With r2SCAN+rVV10, we obtain for a 2-atom Sb cluster on monolayer 1T-PtSe2 (lowest flat-lying form) a minimum intra-cluster Sb-Sb bond length of 2.61 Å, a nearest-neighbour distance to surface Se of 2.69 Å, a Q_Bader of the cluster of 0.34 e, a total Hirshfeld spin moment of the cluster of 0.0 μ_B and a cluster–support adhesion energy, E_adh (gas-phase cluster fixed in the adsorbed geometry as reference, positive for binding) of 0.64 eV.
With r2SCAN+rVV10, we obtain for a 4-atom Sb cluster on Si(100)-(2×1), with one H on each dimer atom (lowest heaped or upright form) a minimum intra-cluster Sb-Sb bond length of 2.82 Å, a nearest-neighbour distance to surface H of 3.05 Å, a Q_Bader of the cluster of 0.07 e, a total Hirshfeld spin moment of the cluster of 0.0 μ_B and a cluster–support adhesion energy, E_adh (gas-phase cluster fixed in the adsorbed geometry as reference, positive for binding) of 0.41 eV.
Calculations on 4-atom antimony cluster on the (111) surface of platinum (minimum-energy surface-parallel geometry) with r2SCAN+rVV10 (remark: the program warned about an electronic state) yield a minimum intra-cluster Sb-Sb bond length of 3.42 Å, a nearest-neighbour distance to surface Pt of 2.53 Å, a Q_Bader of the cluster of 2.74 e, a total Hirshfeld spin moment of the cluster of 0.0 μ_B and a cluster–support adhesion energy, E_adh (gas-phase cluster fixed in the adsorbed geometry as reference, positive for binding) of 15.93 eV.